Computed values

r2SCAN+rVV10 predicts that Tl2MgPaSe4 [P2/m] has a crystal binding energy relative to isolated atoms of 4.17 eV per atom and a density of 7.28 g cm⁻³.